{"formula": "cubic yttrium(III) oxide", "case": "point defect Ta(Y), on the 24d site with 6 O neighbours at a mean 2.28 Å", "xc": "DD-RSH-CAM", "remark": "spin-orbit coupling matters here, and is left out; less sure for a partly filled d or f shell; a charge may not be stable; the host's gap may be too wide", "(2+/+) level relative to the valence band maximum [eV]": 5.64, "(2+/+) level's depth below the conduction band minimum [eV]": 1.44, "(+/0) level relative to the valence band maximum [eV]": 5.73, "(+/0) level's depth below the conduction band minimum [eV]": 1.35}
{"formula": "AlCl(ads) on θ-phase CuAl₂(001), Al termination", "case": "1.46 nm² cell", "xc": "RPBE//rev-vdW-DF2", "remark": "not checked against measurements; at best metastable in rev-vdW-DF2", "mean energy of adsorption per adsorbed species at 10.9 nm⁻² (more negative = stronger binding, zero = unbound) [eV]": -1.03}